| compound | symmetry | theory | formation energy [eV/atom] |
|---|---|---|---|
| Al₂Ga₃NSb₄ | R3m | r2SCAN | 0.0 |